V36Rh17C18Sb (P-6m2)
functional: DFT-r2SCAN
formation energy: -0.55 eV per atom

VMo2O6 (P42/mnm, #136), (211) slab
functional: r2SCAN+rVV10
surface energy: 1.53 J/m²

Co3ZnN (Pm-3m)
functional: DFT-r2SCAN
formation energy: -0.05 eV per atom

La4Zn3O9 (P21/c)
functional: DFT-PBEsol
shear modulus: 37 GPa
Young's modulus: 99 GPa